In5GaSe6, 2D sheet | DFT-PBEsol (remark: doubtful) | EA: 4.35 eV
HfSn3Se6S2, 2D sheet | optB86b-vdW | EA: 5.91 eV